ordered Ga2.5Al0.5P2Bi (Pmm2), lattice parameters set to Ga5AlP4Sb2 values by HSE06 → calculated E_g 0.44 eV
CsBrF2 (R-3m) by PBEsol → direction-averaged hole mass m_h (harmonic mean) 2.371 mₑ, Hill-averaged shear modulus G_H 7.59 GPa, VRH-averaged elastic modulus E 19.89 GPa, c11 22.30 GPa, c12 11.51 GPa
Hf2ZrN (Cmmm), uniaxial [010] strain of +2.4% by r²SCAN → maximum first-shell N–neighbour separation r_max 2.408 angstrom, average Poisson strain -0.553 %
Au5ZnAl2 (Cmmm) by SevenNet-l3i5 (machine-learned potential) (remark: doubtful: it relaxed to a cell whose proportions differ from the given one's by over 8%; without LO-TO splitting) → ω_max(Γ) 184 cm-1
Ta6NiPt3 (Amm2), -0.75% biaxial strain in the (100) plane by PBEsol → minimum optical phonon frequency ω_min at the Γ point (imaginary modes negative) 16.28 cm-1
Pb3Ge2S2Se3 (R3m) by HSE06 → effective mass of electrons 0.20 mₑ
ScIn3 (I4/mmm), lattice parameters set to YIn3 values by LDA → density of states N(E) averaged over approximately E_F ± 0.2 eV 0.588 states/eV per atom, avg. Fermi velocity v_F 6.557 10⁵ m/s
PtCoO2 (R-3m) by optB88-vdW → average volume per atom 10.6 Å^3/atom
MoRu3Al2 (Cmmm) by HSE06 → formation enthalpy -0.65 eV atom⁻¹
CaPN (P21/m) by SCAN+rVV10 → average volume per atom 16.5 Å^3/atom
barium tetrafluorostannate (Amm2) by PBEsol+D3 → direction-averaged hole mass m_h (harmonic mean) 1.971 mₑ, Hill-averaged shear modulus G_H 19.42 GPa, VRH-averaged elastic modulus E 51.50 GPa, VRH Poisson's ratio 0.326, longitudinal wave velocity of the polycrystalline aggregate 3.836 km s⁻¹
Cd4MgZnSe5Te (Cm) by r2SCAN-L → effective mass of electrons 0.12 mₑ